Formula, System, Functional, Remark, Result
α-cristobalite SiO2(101) surface with 4.9 single silanols/nm², "etch step (*O)3TiF + HF(g) + H2O(g) → (*O)2TiF2···*OH + H2O(g) (HF adding across the Ti-O back bond, with H2O as the proton's relay; Ti in place of the reacting Si atom), supercell cross-section 1.63 nm²", r2SCAN+rVV10, this method missed its lab check on barriers, relative TS energy (separated reactants = 0) -1.43 eV; reverse barrier from the adsorbed products 0.15 eV
the aqueous equilibrium [Ru(C2H6O7P2)(H2O)4]⁺ ⇌ [Ru(C2H5O7P2)(H2O)4] + H⁺, "ligand, in any protonation state: 1-hydroxyethane-1,1-diphosphonate", PBE0-D3(BJ)/SMD//B3LYP-D4 with 12 explicit outer waters, the same calculation in ωB97M-V/SMD missed its lab check; the method's mean absolute error on like measurements is 2.2 log units, acidity constant pK_a at 25 °C -1.1